Computed values

(100) ruthenium monophosphide surface in P-1 by r²SCAN => workfunction 5.15 eV